First-principles data

Q: What does PBE give for Sr5CaSnGeO2 (Amm2) (remark: doubtful: it includes the strain energy of another functional's geometry)?
A: The energy of mixing from Sr6SnGeO2 and Ca6SnGeO2 in the P4/mmm structure is 5.929 meV/atom.